Calculated properties

Calculations on a Fe interstitial defect (Feᵢ) in wurtzite GaN (charge +2, spin 2, about Cs symmetry, nucleus: Ga with 4 N at 1.84 to 2.20 Å and 1 Fe at 2.31 Å, 2.31 Å from the atom with the most spin) with hybrid DFT (HSE06) (remark: the isotropic part lacks core polarization) yield a ⁶⁹Ga isotropic hyperfine coupling of -27.1 MHz and an axial hyperfine coupling constant b of ⁶⁹Ga (with A∥ = a + 2b) of 0.51 MHz.
With r²SCAN+rVV10, we obtain for SiH3Cl adsorbed on Si(110), with one H on each top Si atom (1.25 nm² cell) a μ_cell(after adsorption) − μ_cell(before adsorption), positive for the positive end outward of 0.04 e Å, a zero-point energy (ZPE) contribution to the adsorption energy of 0.02 eV and a harmonic-limit adsorption entropy at 250 °C, 1 bar of -124 J/(mol K).